Computed values

## OH-terminated α-cristobalite SiO2(101) with 4.9 single Si-OH groups per nm², band of the O-H stretch of OH bonded to B (one mode per cell) at the reacting site before the step B-O-H* + HfCl4 → B-O-HfCl3* + HCl (earlier: BCl3 binds at O-H and loses Cl as HCl, then H2O replaces the grafted group's Cl with OH, releasing HCl (twice)), 1.6 nm² per periodic cell
DFT-PBEsol results
remark: such values missed their lab check in r2SCAN+rVV10
harmonic wavenumber: 3707 cm⁻¹